r²SCAN predicts that ordered Ta0.5Nb0.5CoSi (P-4m2, tetragonal) (+1.5% biaxial strain in the (001) plane, other dimensions held) has an average nearest-neighbor distance ⟨dNN⟩ of 2.447 Å, a minimum first-shell distance around Ta of 2.447 Å and a longest Ta bond length in the first coordination shell of 2.447 Å.
HSE gives ordered Zn0.25Cd0.75Sb2 (P1, triclinic) a theoretical electronic band gap of 1.12 eV.